## monoclinic LaMoO$_4$ (#15)
PBEsol results
mean distance from Mo to its 4 nearest neighbours: 1.874 Å

## La2CrMoO8 (C2)
PBEsol results
mean distance from Mo to its 4 nearest neighbours: 1.803 Å
mean distance from Cr to its 4 nearest neighbours: 1.768 Å